Within r²SCAN, an In atom (neighbours O at 2.11, 2.13, 2.16, 2.19 and 2.21 Å; nearest metal Zn at 3.17 Å; 2.5 Å from the defect) at interstitial H (charge +1; as a hydroxyl; nearest metals Zn at 2.5 Å, In at 2.5 Å, Ga at 2.6 Å, Zn at 2.7 Å and Zn at 3.0 Å) in amorphous In-Ga-Zn oxide (In:Ga:Zn = 5:1:6) (remark: such values missed their lab check, which had only other elements; a learned potential made the glass; includes a lasting rearrangement of the glass) is found to have a quadrupole coupling C_Q of ¹¹⁵In of 284 MHz and a field-gradient asymmetry η of 0.13.
An In atom (bonded to 6 O; to 7 O without the defect; 2.24 Å from the defect) at an O vacancy (charge +2; the missing O was bonded to 3 In and 1 Zn; nearest metals In at 2.2 Å, In at 2.3 Å, In at 2.6 Å, Zn at 2.7 Å and Ga at 3.1 Å) in amorphous InGaZnO4 (cooled at 3 K/ps) was studied in HSE06 on r2SCAN geometries (remark: such values missed their lab check, which had only other elements; a learned potential made the glass), where its quadrupole coupling C_Q of ¹¹⁵In equals 157 MHz.
An In atom (bonded to 5 O; 2.99 Å from the defect) at interstitial H (charge -1; as H on metal; nearest metals Ga at 1.8 Å, In at 1.8 Å, Zn at 2.9 Å, In at 3.0 Å and In at 3.3 Å) in amorphous In-Ga-Zn oxide (In:Ga:Zn = 3:1:2) was studied in LAK on r2SCAN geometries (remark: such values missed their lab check, which had only other elements; a learned potential made the glass; usually not the lowest form at this charge), where its quadrupole coupling C_Q of ¹¹⁵In equals -279 MHz.
Within LAK on r2SCAN geometries, an In atom (bonded to 6 O; 3.12 Å from the defect) at interstitial H (charge -1; as a hydroxyl; nearest metals In at 2.8 Å, In at 2.8 Å, In at 2.9 Å, In at 3.0 Å and In at 3.1 Å) in non-crystalline In–Ga–Zn oxide with [In]:[Ga]:[Zn] = 2:1:1 (remark: such values missed their lab check, which had only other elements; a learned potential made the glass; it may ionize in a larger cell; metals trap two of the electrons, and in HSE06 such forms are almost never as stable as charge +1; includes a lasting rearrangement of the glass) is found to have a quadrupole coupling C_Q of ¹¹⁵In of 343 MHz.
An In atom (bonded to 6 O at 2.07 to 2.33 Å) in non-crystalline In–Ga–Zn oxide with [In]:[Ga]:[Zn] = 10:1:1 (defect-free, melt-quenched sample 2) was studied in LAK on r2SCAN geometries (remark: such values missed their lab check, which had only other elements; a learned potential made the glass), where its quadrupole coupling C_Q of ¹¹⁵In equals 204 MHz.
An In atom (bonded to 5 O at 2.07 to 2.51 Å) in non-crystalline In–Ga–Zn oxide with [In]:[Ga]:[Zn] = 3:1:1 (defect-free, melt-quenched sample 3) was studied in r²SCAN (remark: such values missed their lab check, which had only other elements; a learned potential made the glass), where its quadrupole coupling C_Q of ¹¹⁵In equals 219 MHz and its field-gradient asymmetry η equals 0.41.
An In atom (bonded to 6 O at 2.10 to 2.30 Å) in In-Zn-O in the amorphous phase (In:Zn at. ratio 5:1) (defect-free, melt-quenched sample 1) was studied in r²SCAN (remark: such values missed their lab check, which had only other elements; a learned potential made the glass), where its quadrupole coupling C_Q of ¹¹⁵In equals -174 MHz and its field-gradient asymmetry η equals 0.82.
Within HSE06 on r2SCAN geometries, an In atom (bonded to 7 O; to 6 O without the defect; 2.79 Å from the defect) at interstitial H (charge -1; as a hydroxyl; nearest metals In at 2.4 Å, In at 2.5 Å, In at 2.6 Å, In at 2.8 Å and In at 3.1 Å) in In$_2$O$_3$ with an amorphous structure (remark: such values missed their lab check, which had only other elements; a learned potential made the glass; the structure isn't a minimum in HSE06; metals trap two of the electrons, and in HSE06 such forms are almost never as stable as charge +1; includes a lasting rearrangement of the glass; the sign means little, as η is near 1) is found to have a quadrupole coupling C_Q of ¹¹⁵In of 105 MHz.
An In atom (bonded to 6 O; 3.76 Å from the defect) at interstitial H (charge -1; as H on metal; nearest metals In at 1.8 Å, In at 2.2 Å, Ga at 2.3 Å, In at 2.6 Å and Ga at 3.5 Å) in amorphous In-Ga oxide (In:Ga = 2:1) was studied in HSE06 on r2SCAN geometries (remark: such values missed their lab check, which had only other elements; a learned potential made the glass; usually not the lowest form at this charge), where its quadrupole coupling C_Q of ¹¹⁵In equals 294 MHz.
Within r²SCAN, an In atom (bonded to 5 O; 3.71 Å from the defect) at interstitial H (charge -1; as a hydroxyl; nearest metals Zn at 2.2 Å, In at 2.4 Å, In at 2.6 Å, Ga at 2.7 Å and Zn at 3.2 Å) in amorphous In-Ga-Zn oxide (In:Ga:Zn = 4:1:1) (remark: such values missed their lab check, which had only other elements; a learned potential made the glass; the structure isn't a minimum in HSE06; metals trap two of the electrons, and in HSE06 such forms are almost never as stable as charge +1; includes a lasting rearrangement of the glass) is found to have a quadrupole coupling C_Q of ¹¹⁵In of -68 MHz and a field-gradient asymmetry η of 0.77.
Within LAK on r2SCAN geometries, an In atom (bonded to 5 O; to 6 O without the defect; 3.77 Å from the defect) at interstitial H (charge -1; as a hydroxyl; nearest metals Ga at 2.4 Å, Ga at 2.6 Å, Zn at 2.6 Å, In at 2.7 Å and In at 2.8 Å) in amorphous In-Ga-Zn oxide (In:Ga:Zn = 5:1:3) (remark: such values missed their lab check, which had only other elements; a learned potential made the glass; it may ionize in a larger cell; metals trap two of the electrons, and in HSE06 such forms are almost never as stable as charge +1; includes a lasting rearrangement of the glass; the sign means little, as η is near 1) is found to have a quadrupole coupling C_Q of ¹¹⁵In of -178 MHz.
Within r²SCAN, an In atom (bonded to 6 O at 2.12 to 2.28 Å) in non-crystalline In–Ga–Zn oxide with [In]:[Ga]:[Zn] = 2:1:3 (defect-free, melt-quenched sample 1) (remark: such values missed their lab check, which had only other elements; a learned potential made the glass) is found to have a quadrupole coupling C_Q of ¹¹⁵In of -192 MHz and a field-gradient asymmetry η of 0.12.